HSE06+D3(BJ) gives a neutral tellurium antisite on the platinum site (site 5 of 5) in PtSeTe (space group P3m1, No. 156) (45-atom supercell, referenced to the pure elements) (remark: doubtful: it includes the strain energy of another functional's geometry) a formation enthalpy of 1.57 eV.